First-principles data

At the PBE0-D3(BJ) on r²SCAN+rVV10 geometries level, one Ar atom in amorphous phosphosilicate with a 1:8 phosphorus-to-silicon atom ratio (represented by Si32P4O74) (at one cell's bottleneck, in a ring of 9 Si, 1 P and 10 O atoms, centred 1.56 Å from the nearest atom of the undisturbed glass, closest contact Ar to O 2.63 Å) (remark: not checked against measurements; the glass is a bond-switching model) shows a barrier to permeation (highest point of the easiest path through the glass, relative to the free gas) of 1.56 eV and a barrier to diffusion (highest point of the easiest path through the glass, relative to the lowest site) of 1.81 eV.
According to rev-vdW-DF2 on r²SCAN+rVV10 geometries, one Ar atom in glassy MgAl2O4 (at one cell's bottleneck, in a ring of 4 Al, 1 Mg and 5 O atoms, centred 1.57 Å from the nearest atom of the undisturbed glass, closest contact Ar to O 2.48 Å) (remark: not checked against measurements; a learned potential made the glass; bonds of the glass change; a lower path may be missing) has a barrier to permeation (highest point of the easiest path through the glass, relative to the free gas) of 4.23 eV and a barrier to diffusion (highest point of the easiest path through the glass, relative to the lowest site) of 3.58 eV.